DFT results

- the gas-phase dissociation ZnMe2(PH3)⁺ → ZnMe2 + PH3⁺: ωB97M-V//ωB97X-D3(BJ) (remark: not checked against measurements) dissociation energy D_0 1.85 eV